Calculated properties

HSE06 run on rock-salt ScN (remark: doubtful: the step to a band edge, which was taken from another method's bands, may not hold here) finished: calculated band gap = 0.94 eV [experiment: band gap = 0.9 eV]
PET-OMat-S (machine-learned potential) run on monoclinic Li4YNbN4 [P2/m] (remark: without LO-TO splitting) finished: highest zone-center phonon frequency = 626 cm⁻¹
LDA run on tetragonal CoNiAl2 [P4/mmm], +1% biaxial strain in the (001) plane (remark: doubtful: a missing or small moment may come from starting with too little spin, or none) finished: density of states within about 0.2 eV of the Fermi level = 0.640 states/eV per atom, mean Fermi velocity = 3.560 10⁵ m/s
PET-OMat-S (machine-learned potential) run on monoclinic Ni3Sn3Sb [Cm], +1% biaxial strain in the (100) plane finished: volume = 18.5 Å³ per atom
LDA run on hexagonal ZrMo2N3 [P6322], -2.4% biaxial strain in the (11-20) plane finished: density of states within about 0.4 eV of the Fermi level = 0.397 states/eV per atom, mean in-plane stress, positive in tension = -15.33 GPa
GFN1-xTB (tight binding) run on 4H-GeC, started as P63mc finished: volume = 12.4 Å³ per atom
PBE run on monoclinic HfTiGe2Si2 [C2] finished: volume = 16.2 Å³ per atom
PBE+rVV10L run on monoclinic TiSiN2O [Cc] (remark: doubtful: it includes the strain energy of another functional's geometry) finished: formation energy = -1.72 eV per atom
PBE+D3 run on monoclinic AgZn2GaO4 [P2/m], at 2 GPa finished: hole mass (harmonic mean over directions) = 0.674 m_e
rev-vdW-DF2 run on orthorhombic W3MoSe8 [Pmm2] finished: formation energy = -0.58 eV per atom
PET-OMAD-S (machine-learned potential) run on hexagonal Pd4GeSi [P-6m2], at 2.5 GPa finished: volume = 14.0 Å³ per atom
PBE run on monoclinic BaZrAl4Ge4 [P2/m], -1% biaxial strain in the (001) plane finished: volume = 22.0 Å³ per atom